amorphous 71.3HfO$_{2}$-14Al$_{2}$O$_{3}$-11.7TiO$_{2}$-2.9La$_{2}$O$_{3}$ (mol%) was studied in r2SCAN meta-GGA (remark: a learned potential made the glass), where its static dielectric constant equals 16.922. Within r²SCAN+rVV10, amorphous 80.2HfO$_{2}$-19.8Nb$_{2}$O$_{5}$ (mol%) (remark: a learned potential made the glass) is found to have a constant-volume specific heat (harmonic approximation, 500 K) of 0.379 J/g·K and a constant-volume specific heat (harmonic approximation, 600 K) of 0.392 J/g·K.